DFT results

formula & case & method & remark & result \\
\hline
W(110) (clean surface) & C atom (in C8H10O2Ru; bonded to O and Ru, and to 3 W of the surface; C-O 1.38 Å, C-Ru 2.10 Å, C-surface W 2.05 to 2.33 Å) of reacted tricarbonyl(2,3-dimethylbutadiene)ruthenium (split into C8H10O2Ru (on W) and CO (on W)), areal coverage of 0.88 per square nanometer & RPBE ΔSCF on r2SCAN+rVV10 geometries & its lab check passed, but had no case like this; other products may be lower & Fermi-referenced C 1s XPS binding energy calibrated to a single measured peak 284.45 eV \\
α-cristobalite SiO$_{2}$(101) slab with single (Q3) silanols at a coverage of 4.9 nm⁻² & C atom (in C4H15HfN2O3Si; bonded to 3 H and N; C-N 1.47 Å; one of 3 alike) of the adsorbed product of the step Hf-O-H* + SiH(NMe2)3 → Hf-O-SiH(NMe2)2* + HNMe2 (earlier: HfCl4 binds at O-H and loses Cl as HCl, then H2O replaces the grafted group's Cl with OH, releasing HCl (three times)), areal coverage of 0.61 per square nanometer & HSE06 ΔSCF on r2SCAN+rVV10 geometries & its lab check passed, but had no case like this; the product may have lower forms & C 1s binding energy (referenced to the vacuum level of the adsorbate-free surface, calibrated to one measured line) 291.79 eV \\
gaseous chlorodiethylaluminium (AlEt2Cl) & C atom (bonded to 2 H, C and Al; one of 2 alike), isolated molecule & RPBE ΔSCF on r2SCAN+rVV10 geometries & its lab check passed, but lacked some of these elements & C 1s core ionization energy (vacuum-level reference, calibrated using one measured peak) 289.77 eV; ΔBE(C 1s) vs. gas-phase CH$_{4}$ (reference C bonded to 4 H) -1.07 eV \\
bare, unpassivated (110) RuAl & C atom (bonded to 3 H and C; C-C 1.53 Å; one of 2 alike) of intact adsorbed GaEt3, areal coverage of 1.00 per square nanometer & PBEsol ΔSCF on r2SCAN+rVV10 geometries & its lab check passed, but had no case like this; partly dissociated, with a bond stretched by over 18%; at best metastable, as a reacted form is lower & Fermi-referenced C 1s XPS binding energy calibrated to a single measured peak 284.55 eV \\
Co(0001) (clean surface) & C atom (in C6H6N; bonded to N and 2 C, and to Co of the surface) of the adsorbed product of the step aniline → NHPh* + H* (aniline dissociates at a bond to H), areal coverage of 1.19 per square nanometer & PBEsol ΔSCF on r2SCAN+rVV10 geometries & its lab check passed, but had no case like this; the product may have lower forms & Fermi-referenced C 1s XPS binding energy calibrated to a single measured peak 285.38 eV \\
bare Mo(110) & C atom (in C2H6N; bonded to 3 H and N; one of 2 alike) of reacted Ta(NMe2)5 (split into C8H24N4Ta (on Mo) and C2H6N (on Mo)), coverage 0.89 per nm² & RPBE ΔSCF on r2SCAN+rVV10 geometries & its lab check passed, but had no case like this; other products may be lower & Fermi-referenced C 1s XPS binding energy calibrated to a single measured peak 285.37 eV \\
Cu(111) (clean surface) & C atom (bonded to 3 H and Si; one of 3 alike) of intact adsorbed SiMe3(NMe2), areal coverage of 1.14 per square nanometer & PBEsol ΔSCF on r2SCAN+rVV10 geometries & its lab check passed, but had no case like this; the hole is probably overscreened in this small cell & Fermi-referenced C 1s XPS binding energy calibrated to a single measured peak 284.09 eV \\
surface-hydroxylated m-HfO$_{2}$($\bar{1}$11) (2.3 OH_t and 2.3 OH_br per nm²) & C atom (bonded to 3 H and C) of intact adsorbed acetic acid, areal coverage of 0.76 per square nanometer & PBEsol ΔSCF on r2SCAN+rVV10 geometries & its lab check passed, but had no case like this; at best metastable, as a reacted form is lower & C 1s binding energy (referenced to the vacuum level of the adsorbate-free surface, calibrated to one measured line) 290.70 eV \\
CoSi$_{2}$(111) without adsorbates, its outer trilayer consisting of one Co plane between two Si planes & C atom (bonded to 3 H and Si; one of 3 alike) of intact adsorbed SiMe3(OMe), areal coverage of 0.91 per square nanometer & RPBE ΔSCF on r2SCAN+rVV10 geometries & its lab check passed, but had no case like this; the hole is probably overscreened in this small cell & Fermi-referenced C 1s XPS binding energy calibrated to a single measured peak 284.48 eV \\
Ru(0001)-(2×2) with 0.25 ML of O in hcp sites & C atom (bonded to H, 2 C and Mg, and to Ru of the surface) of intact adsorbed MgCp2, areal coverage of 0.99 per square nanometer & r2SCAN ΔSCF on r2SCAN+rVV10 geometries & its lab check passed, but had no case like this; partly dissociated, with a bond stretched by over 18% & Fermi-referenced C 1s XPS binding energy calibrated to a single measured peak 283.88 eV \\
bare C54-TiSi2(001) & C atom (in C4H10Ga; bonded to 2 H, C and Ga) of reacted GaEt3 (split into C4H10Ga (on Si and Ti) and C2H5 (on Si and Ti)), coverage 0.64 per nm² & PBEsol ΔSCF on r2SCAN+rVV10 geometries & its lab check passed, but had no case like this; the thin slab distorts; the surface is metastable, as it has a lower form; other products may be lower & Fermi-referenced C 1s XPS binding energy calibrated to a single measured peak 284.63 eV \\
gaseous pyrrole & C atom (bonded to H and 2 C; one of 2 alike), isolated molecular species & r2SCAN ΔSCF on r2SCAN+rVV10 geometries & - & C 1s core ionization energy (vacuum-level reference, calibrated using one measured peak) 289.88 eV; ΔBE(C 1s) vs. gas-phase CH$_{4}$ (reference C bonded to 4 H) -0.96 eV; initial-state contribution to the carbon 1s chemical shift from carbon with 4 bonded hydrogen neighbours in CH$_{4}$ vapour 0.10 eV; final-state component ΔE$_{final}$ of the C 1s shift from C bonded to 4 H in CH$_{4}$ gas -1.06 eV \\
β-Si$_{3}$N$_{4}$(0001) surface with 6.0 NH$_{2}$ and 6.0 NH groups per nm² & C atom (bonded to 2 H, C and Zn; one of 2 alike) of intact adsorbed ZnEt2, areal coverage of 0.67 per square nanometer & HSE06 ΔSCF on r2SCAN+rVV10 geometries & its lab check passed, but had no case like this & C 1s binding energy (referenced to the vacuum level of the adsorbate-free surface, calibrated to one measured line) 287.23 eV \\
gaseous 1-dimethylamino-2-methyl-2-propanol (Hdmamp) & C atom (bonded to 3 H and C; one of 2 alike), isolated molecular species & PBEsol ΔSCF on r2SCAN+rVV10 geometries & - & C 1s core ionization energy (vacuum-level reference, calibrated using one measured peak) 290.34 eV; ΔBE(C 1s) vs. gas-phase CH$_{4}$ (reference C bonded to 4 H) -0.50 eV \\
gaseous acetone & C atom (bonded to O and 2 C), isolated molecule & RPBE ΔSCF on r2SCAN+rVV10 geometries & - & C 1s core ionization energy (vacuum-level reference, calibrated using one measured peak) 293.50 eV; ΔBE(C 1s) vs. gas-phase CH$_{4}$ (reference C bonded to 4 H) 2.66 eV \\
gaseous triisopropylaluminium (Al(iPr)3) & C atom (bonded to 3 H and C; one of 6 alike), isolated molecule & RPBE ΔSCF on r2SCAN+rVV10 geometries & its lab check passed, but lacked some of these elements & C 1s core ionization energy (vacuum-level reference, calibrated using one measured peak) 290.14 eV; ΔBE(C 1s) vs. gas-phase CH$_{4}$ (reference C bonded to 4 H) -0.70 eV \\
gaseous carbon tetrafluoride (CF4) & C atom (bonded to 4 F), isolated molecular species & HSE06 ΔSCF on r2SCAN+rVV10 geometries & - & C 1s core ionization energy (vacuum-level reference, calibrated using one measured peak) 301.98 eV; ΔBE(C 1s) vs. gas-phase CH$_{4}$ (reference C bonded to 4 H) 11.14 eV \\
gaseous hexane & C atom (bonded to 2 H and 2 C; the lower in binding energy of 2 such; one of 2 alike), isolated molecular species & HSE06 ΔSCF on r2SCAN+rVV10 geometries & - & C 1s core ionization energy (vacuum-level reference, calibrated using one measured peak) 290.29 eV; ΔBE(C 1s) vs. gas-phase CH$_{4}$ (reference C bonded to 4 H) -0.55 eV \\
bare TiN(100) & C atom (bonded to 3 H and N; one of 8 alike) of intact adsorbed Hf(NMe2)4, coverage 0.86 per nm² & PBEsol ΔSCF on r2SCAN+rVV10 geometries & its lab check passed, but had no case like this; the hole is probably overscreened in this small cell & Fermi-referenced C 1s XPS binding energy calibrated to a single measured peak 286.44 eV \\
bare rutile-phase TiO$_{2}$ (110) substrate & C atom (in C3H9Si; bonded to 3 H and Si; C-Si 1.86 Å; one of 2 alike) of the adsorbed product of the step SiMe3(NMe2) → SiMe3* + NMe2*, areal coverage of 0.87 per square nanometer & r2SCAN ΔSCF on r2SCAN+rVV10 geometries & its lab check passed, but had no case like this; the product may have lower forms & C 1s binding energy (referenced to the vacuum level of the adsorbate-free surface, calibrated to one measured line) 289.52 eV \\
Ir(111), with a quarter layer of O in fcc hollows (2×2) & C atom (bonded to H and 2 C; C-C 1.38 to 1.48 Å) of intact adsorbed MgCp2, coverage 0.98 per nm² & PBEsol ΔSCF on r2SCAN+rVV10 geometries & its lab check passed, but had no case like this; partly dissociated, with a bond stretched by over 18% & Fermi-referenced C 1s XPS binding energy calibrated to a single measured peak 283.82 eV \\
bare, unpassivated NiSi(010) (space group No. 62, Pnma setting, b shortest) & C atom (bonded to H and 2 C) of intact adsorbed benzene, areal coverage of 0.89 per square nanometer & PBEsol ΔSCF on r2SCAN+rVV10 geometries & its lab check passed, but had no case like this; the thin slab distorts; the surface is metastable, as it has a lower form & Fermi-referenced C 1s XPS binding energy calibrated to a single measured peak 284.16 eV \\
bare GaN(10-10) & C atom (bonded to 2 O and C, and to N of the surface) of intact adsorbed acetic acid, coverage 1.01 per nm² & r2SCAN ΔSCF on r2SCAN+rVV10 geometries & its lab check passed, but had no case like this; at best metastable, as a reacted form is lower & C 1s binding energy (referenced to the vacuum level of the adsorbate-free surface, calibrated to one measured line) 292.63 eV \\
OH/H-terminated Si(100)-(2×1) (one of each per dimer, all OH on the same side of the dimer row) & C atom (in C4F5; bonded to 2 F and C; 1.1 Å above the adsorbate-free surface's top heavy atom) of reacted hexafluorobutadiene (split into C4F5 (on Si) and F (on Si)), areal coverage of 0.85 per square nanometer & HSE06 ΔSCF on r2SCAN+rVV10 geometries & its lab check passed, but had no case like this; other products may be lower; less sure, as electrons probably drifted into a level that the hole pulls down & C 1s binding energy (referenced to the vacuum level of the adsorbate-free surface, calibrated to one measured line) 293.82 eV \\